{"formula": "C2 In1 Sc6 Sn1", "sg": "Fm-3m", "xc": "DFT-PBE", "D_calc [g cm⁻³]": 4.665, "avg. NN distance rNN [Å]": 2.460, "a-axis length [Å]": 9.089, "mean interatomic distance between tin and its 12 nearest neighbouring atoms [Å]": 3.213, "mean interatomic distance between indium and its 12 nearest neighbouring atoms [Å]": 3.213}
{"formula": "Ac2 Br1 Cl1 O2", "sg": "P4mm", "xc": "DFT-r2SCAN", "D_calc [g cm⁻³]": 7.366, "avg. NN distance rNN [Å]": 2.767, "mean interatomic distance between chlorine and its 13 nearest neighbouring atoms [Å]": 3.453, "mean interatomic distance between bromine and its 13 nearest neighbouring atoms [Å]": 3.494}
{"formula": "Cd4 Mg4 S4 Se1 Te3", "sg": "Imm2", "xc": "DFT-PBEsol", "D_calc [g cm⁻³]": 4.289, "avg. NN distance rNN [Å]": 2.554, "a-axis length [Å]": 8.584, "cell length b [Å]": 8.590, "lattice constant c [Å]": 11.94, "mean interatomic distance between selenium and its 4 nearest neighbouring atoms [Å]": 2.625}
{"formula": "Mo10 Ta1 Ti1", "sg": "I4/mmm", "xc": "DFT-PBE", "D_calc [g cm⁻³]": 10.29, "avg. NN distance rNN [Å]": 2.734, "a-axis length [Å]": 4.485, "lattice constant c [Å]": 19.08, "mean interatomic distance between titanium and its 8 nearest neighbouring atoms [Å]": 2.775, "mean interatomic distance between tantalum and its 8 nearest neighbouring atoms [Å]": 2.775}
{"formula": "Al4Sb3As", "sg": "P-43m", "xc": "DFT-PBE", "D_calc [g cm⁻³]": 3.996, "avg. NN distance rNN [Å]": 2.594, "a-axis length [Å]": 6.107, "mean interatomic distance between antimony and its 4 nearest neighbouring atoms [Å]": 2.680, "mean interatomic distance between arsenic and its 4 nearest neighbouring atoms [Å]": 2.542}
{"formula": "tetragonal SrHfO3", "sg": "I4/mcm", "experiment": "SrHfO3 (orthorhombic perovskite, Pnma): density 7.6 g/cm³", "xc": "DFT-PBE", "D_calc [g cm⁻³]": 7.516, "avg. NN distance rNN [Å]": 2.193, "a-axis length [Å]": 5.774, "lattice constant c [Å]": 8.327, "mean interatomic distance between hafnium and its 6 nearest neighbouring atoms [Å]": 2.086}
{"formula": "Al5 As3 Sb2", "sg": "Cm", "xc": "DFT-PBEsol", "D_calc [g cm⁻³]": 3.970, "avg. NN distance rNN [Å]": 2.501, "a-axis length [Å]": 13.73, "cell length b [Å]": 4.160, "lattice constant c [Å]": 10.16, "∠(a, c) of the conventional cell [°]": 119.6}
{"formula": "Zr3C2N", "sg": "P6322", "xc": "DFT-PBEsol", "D_calc [g cm⁻³]": 6.950, "avg. NN distance rNN [Å]": 2.311, "a-axis length [Å]": 5.617, "lattice constant c [Å]": 5.451, "mean interatomic distance between nitrogen and its 6 nearest neighbouring atoms [Å]": 2.305, "mean interatomic distance between carbon and its 6 nearest neighbouring atoms [Å]": 2.321}
{"formula": "Al1 In5 N3 P3", "sg": "P31m", "xc": "DFT-PBE", "D_calc [g cm⁻³]": 5.137, "avg. NN distance rNN [Å]": 2.225, "a-axis length [Å]": 6.553, "lattice constant c [Å]": 6.397, "nearest-neighbor distance averaged over Al atoms [Å]": 2.002, "nearest-neighbor distance averaged over In atoms [Å]": 2.268}
{"formula": "Mo1 O6 W1", "sg": "P4/mmm", "xc": "DFT-PBE", "D_calc [g cm⁻³]": 5.590, "avg. NN distance rNN [Å]": 1.909, "mean interatomic distance between tungsten and its 6 nearest neighbouring atoms [Å]": 1.912, "mean interatomic distance between molybdenum and its 6 nearest neighbouring atoms [Å]": 1.909}
{"formula": "Al1 In2 N12 Sc9", "sg": "C2/m", "xc": "DFT-PBEsol", "D_calc [g cm⁻³]": 5.123, "avg. NN distance rNN [Å]": 2.200, "a-axis length [Å]": 5.503, "cell length b [Å]": 9.532, "lattice constant c [Å]": 10.41, "∠(a, c) of the conventional cell [°]": 100.1}
{"formula": "La2 Lu1 O6 Sc1", "sg": "R3", "xc": "DFT-r2SCAN", "D_calc [g cm⁻³]": 6.074, "avg. NN distance rNN [Å]": 2.203, "a-axis length [Å]": 5.779, "lattice constant c [Å]": 16.84, "mean interatomic distance between lanthanum and its 6 nearest neighbouring atoms [Å]": 2.451}
{"formula": "C3 N3 Ru2 Ti4", "sg": "Pm", "xc": "DFT-PBEsol", "D_calc [g cm⁻³]": 6.724, "avg. NN distance rNN [Å]": 2.054, "a-axis length [Å]": 5.275, "cell length b [Å]": 3.073, "lattice constant c [Å]": 7.186, "∠(a, c) of the conventional cell [°]": 90.38}
{"formula": "Ge1 N8 Si2 Sn1 Zr2", "sg": "Pm", "xc": "DFT-PBEsol", "D_calc [g cm⁻³]": 4.683, "avg. NN distance rNN [Å]": 1.852, "a-axis length [Å]": 8.272, "cell length b [Å]": 3.178, "lattice constant c [Å]": 8.337, "∠(a, c) of the conventional cell [°]": 118.7}
{"formula": "Mg4Al3InP4O20", "sg": "P1", "xc": "DFT-PBEsol", "D_calc [g cm⁻³]": 2.970, "avg. NN distance rNN [Å]": 1.660, "a-axis length [Å]": 5.529, "cell length b [Å]": 7.149, "lattice constant c [Å]": 10.54, "mean interatomic distance between aluminum and its 4 nearest neighbouring atoms [Å]": 1.760}
{"formula": "Bi1 Sb1 Sn1 Te4", "sg": "C2/m", "xc": "DFT-r2SCAN", "D_calc [g cm⁻³]": 6.975, "avg. NN distance rNN [Å]": 2.992, "a-axis length [Å]": 27.15, "cell length b [Å]": 4.350, "lattice constant c [Å]": 7.778, "∠(a, c) of the conventional cell [°]": 95.70}